First-principles data

* NaH2S3 (space group P1): r²SCAN+rVV10 theoretical density 1.74 g/cm^3, decomposition energy (negative if stable) 34 meV per atom, E_coh 2.92 eV/atom
* CoNb₅ (space group Cmmm): r2SCAN meta-GGA theoretical density 8.70 g/cm^3, decomposition energy (negative if stable) 91 meV per atom, E_coh 6.08 eV/atom, total density of states (TDOS) at E_F 0.89 per eV per atom
* Nb₂HfBa₂Rb₂O₁₀ (space group Cmcm): r2SCAN meta-GGA theoretical density 6.16 g/cm^3, E_coh 6.22 eV/atom
* gunningite (ZnSO₄·H₂O): r2SCAN meta-GGA theoretical density 3.37 g/cm^3, decomposition energy (negative if stable) -26 meV per atom, E_coh 4.02 eV/atom; vs lab value: density = 3.28 g/cm³ (288 K)
* Rh₁₆Th₅CsGe₁₀As₄ (space group P4/mmm): r2SCAN meta-GGA theoretical density 9.87 g/cm^3, decomposition energy (negative if stable) 97 meV per atom, E_coh 5.47 eV/atom, total density of states (TDOS) at E_F 0.51 per eV per atom
* Sc₃Sb₂ (space group P4/nmm): r2SCAN meta-GGA theoretical density 5.18 g/cm^3, decomposition energy (negative if stable) 17 meV per atom, E_coh 4.41 eV/atom, total density of states (TDOS) at E_F 0.41 per eV per atom
* Ag₉Li₃Te₂ (space group P2₁/m): r2SCAN meta-GGA theoretical density 7.28 g/cm^3, decomposition energy (negative if stable) 51 meV per atom, E_coh 2.85 eV/atom, total density of states (TDOS) at E_F 0.20 per eV per atom
* Rh₂Lu₂CaGeSi₂ (space group Cmcm): r2SCAN meta-GGA theoretical density 7.83 g/cm^3, decomposition energy (negative if stable) 107 meV per atom, E_coh 5.29 eV/atom, total density of states (TDOS) at E_F 0.48 per eV per atom
* Al₆Mn₂Zr₃Sc (space group P3m1): r2SCAN meta-GGA theoretical density 4.66 g/cm^3, decomposition energy (negative if stable) 4 meV per atom, E_coh 4.62 eV/atom, total density of states (TDOS) at E_F 0.46 per eV per atom
* Ni₁₆Ca₆Ge₇ (space group Fm3̄m): r2SCAN meta-GGA theoretical density 6.68 g/cm^3, decomposition energy (negative if stable) 49 meV per atom, E_coh 4.29 eV/atom, total density of states (TDOS) at E_F 0.65 per eV per atom
* Lu3Y3MoSb2 (space group P-62m): r2SCAN meta-GGA theoretical density 7.76 g/cm^3, decomposition energy (negative if stable) -21 meV per atom, E_coh 4.67 eV/atom, total density of states (TDOS) at E_F 0.37 per eV per atom
* Cs2Sn2O3 (space group I213): r²SCAN+rVV10 theoretical density 5.18 g/cm^3, decomposition energy (negative if stable) -47 meV per atom, E_coh 4.06 eV/atom; vs lab value: Cs2Sn2O3 (orthorhombic, Pnma): density = 4.84 g/cm³
* Ge₃Se₅F₂ (space group P1̄): r²SCAN+rVV10 theoretical density 4.25 g/cm^3, decomposition energy (negative if stable) 45 meV per atom, E_coh 3.57 eV/atom
* Be₂CdMgS₄ (space group P2₁): r2SCAN meta-GGA theoretical density 3.15 g/cm^3, decomposition energy (negative if stable) 43 meV per atom, E_coh 3.96 eV/atom
* TiGe2 (space group Cmcm): DFT (PBEsol) theoretical density 6.81 g/cm^3, decomposition energy (negative if stable) 15 meV per atom, total density of states (TDOS) at E_F 0.29 per eV per atom; vs lab value: TiGe2 (TiSi2 type, Fddd): density = 6.69 g/cm³ (X-ray)
* Pd₄Ni₁₂B (space group Im3̄m): r2SCAN meta-GGA theoretical density 9.78 g/cm^3, decomposition energy (negative if stable) 90 meV per atom, E_coh 4.60 eV/atom, total density of states (TDOS) at E_F 1.29 per eV per atom